With transition-state theory on r2SCAN+rVV10, we obtain for a single Ru atom adsorbed on a pseudomorphic Zn bilayer on Cu(111) (remark: not checked against measurements; the adatom is metastable, as it's lower once it enters or rearranges the surface; functionals disagree on its spin; the added element's arrangement is assumed) a single-path hopping rate in the most favourable direction at 25 °C of 1400 s⁻¹, a single-path hopping rate in the most favourable direction at 100 °C of 110000 s⁻¹, a single-path hopping rate in the most favourable direction at 250 °C of 1.7e+07 s⁻¹ and a single-path hopping rate in the most favourable direction at 400 °C of 2.7e+08 s⁻¹.
With transition-state theory on r2SCAN+rVV10 with PBEsol's prefactor, we obtain for a single molybdenum adatom on molybdenum (110) with manganese on a quarter of the top-layer lattice sites (remark: not checked against measurements; the added element's arrangement is assumed) a single-path hopping rate in the most favourable direction at 25 °C of 400000 s⁻¹, a single-path hopping rate in the most favourable direction at 100 °C of 9.2e+06 s⁻¹, a single-path hopping rate in the most favourable direction at 250 °C of 3.2e+08 s⁻¹ and a single-path hopping rate in the most favourable direction at 400 °C of 2.3e+09 s⁻¹.